With r2SCAN+D4, we obtain for the neutral Se vacancy in orthorhombic germanium(II) selenide (Se-rich) an E_f of 2.40 eV.